Calculated properties

crystal, theory, remark, static relative permittivity
a-SiO2-Y2O3 (molar ratio 75.8:24.2), r2SCAN meta-GGA, a learned potential made the glass, 8.80
amorphous Ga59Zn28In13 oxide, r2SCAN meta-GGA, a learned potential made the glass, 12.0
a-Se58Sb28Si14, r2SCAN meta-GGA, a learned potential made the glass, 15.7
amorphous Sb29Ge26Te45, r2SCAN meta-GGA, a learned potential made the glass, 39.0